1. intermetallic Ti6Rh7Ga16 (Fm-3m), (110) surface plane: r²SCAN surface energy 1.4 J m-2
2. intermetallic TaNi5Zn2 (I4/mmm), (116) surface plane, spin-unpolarized: r²SCAN surface energy 2.2 J m-2
3. intermetallic Zr4PdCd (P4/mmm), (001) surface plane: PBEsol surface energy 1.4 J m-2
4. A15 Mo3Ir, (210) surface plane: PBEsol surface energy 3.1 J m-2
5. Hf4NiGa (P4/mcc), (111) surface: r²SCAN surface energy 2.1 J m-2
6. intermetallic V7Mo (R-3m), (02-21) surface plane: r²SCAN surface energy 2.6 J m-2
7. strontium cadmium oxide (SrCdO2) (Pnma), (102) surface plane: r²SCAN surface energy 1.0 J m-2
8. ordered BeGeAs0.5P1.5 (C2), (111) surface plane: r²SCAN (remark: may be polar) surface energy 1.2 J m-2
9. nickel gallium silicide (NiGaSi) (F-43m), (100) surface plane, spin-unpolarized: r²SCAN surface energy 1.8 J m-2
10. SrNb2O4 (Pbcm), (001) surface: r²SCAN surface energy 1.0 J m-2
11. intermetallic Ta8Zn (I4/mmm), (210) surface plane: r2SCAN+rVV10 surface energy 2.9 J m-2
12. calcite LuBO3 (R-3c), (10-17) surface: r2SCAN+rVV10 (remark: perhaps lowered by a distortion) surface energy 1.4 J m-2
13. Tl7S5 (C2/m), (101) surface: r²SCAN surface energy 0.1 J m-2
14. AlGeP (P3m1), (01-13) surface plane: r2SCAN+rVV10 (remark: may be polar) surface energy 1.3 J m-2
15. intermetallic GdFeNi4 (P-6m2), (20-21) surface plane: r²SCAN surface energy 1.9 J m-2
16. yttrium aluminum nitride (Y4AlN3) (P6_3/mmc), (10-12) surface plane: r2SCAN+rVV10 surface energy 1.6 J m-2